Computed values

According to HSE06, SnZrO$_{4}$ [Cmmm] (-3% biaxial strain in the (010) plane, other dimensions held) has a theoretical smallest direct gap of 4.387 eV. According to PET-MAD-S 1.6 (machine-learned potential), TaHfSi$_{2}$ [Pmmm] (remark: without LO-TO splitting) has a highest-frequency Γ mode without LO–TO splitting of 372 cm-1. According to LAK, ordered In$_{0.5}$Sc$_{0.5}$N [P3m1] has an effective mass of electrons of 0.23 m₀. At the LDA level, ZrSi [Fm-3m] (on the lattice of ZrAs) shows a C$_{44}$ of 23.58 GPa.